First-principles data

Task: estimate the DFT (LDA) result for YInN2 (#123) (under 3 GPa).
Answer: shear modulus (Hill average) 116.0 GPa, Young's modulus (Hill average) 289.5 GPa, elastic constant C11 354.1 GPa, elastic constant C12 103.5 GPa, elastic constant C13 113.0 GPa and elastic constant C33 349.9 GPa

Task: estimate the DFT-PBE result for SrCu2O2 (I41/amd) (+3% biaxial strain in the (001) plane, other dimensions held) (remark: doubtful).
Answer: energy relative to the unstrained cell 8.311 meV/atom

Q: What does PW91 give for ordered Sn0.625Ge0.375 (#215)?
A: The density of states within about 0.2 eV of the Fermi level is 0.048 states/eV per atom.

Task: estimate the DFT-PBEsol result for a sheet of Ta4SeO (remark: doubtful).
Answer: work function 3.76 eV